{"compound": "TiN(111) having a complete layer of O at the next N positions with H on one O in three, as against amorphous HfO2 with 6.7 OH/nm²", "system": "initial uptake of tetrakis(dimethylamido)hafnium after the inhibitor (dimethylamino)trimethylsilane (100 Pa; a layer with a one-molecule gap in each cell wherever it stays), precursor partial pressure 10 Pa", "method": "transition-state theory on r2SCAN+rVV10 (no better than guessing on published processes)", "remark": "this method missed its lab check on sticking probabilities; first steps on ideal surfaces, not a film's selectivity; one patch of a glass that a learned potential made; this approach missed its lab check on selectivity; uptake on HfO2 is rough; uptake on oxidised TiN is rough", "log10 of the uptake rate on oxidised TiN over that on HfO2 (150 °C)": 0.0, "log10 of the uptake rate on oxidised TiN over that on HfO2 (250 °C)": 0.0}